r2SCAN+rVV10 run on single Mo adatom on monolayer MoS2 under 3% of biaxial tension finished: shortest distance to an S atom at the transition state of the lowest-barrier hop = 2.48 angstrom, adatom height at the transition state of the easiest hop, relative to the clean surface's outermost atom = 1.83 angstrom, Bader charge at the transition state of the lowest-barrier hop = 0.69 e, size of the adatom's Hirshfeld spin moment at the activated state of the easiest hop = 4.50 μB